{"compound": "AsTe", "space_group": "#225", "method": "r2SCAN+rVV10", "minimum site-exchange energy of two unlike atoms [eV]": 0.15}
{"compound": "Ba3Al2Si2", "space_group": "#71", "method": "r2SCAN meta-GGA", "formation energy per atom [eV per atom]": -0.46}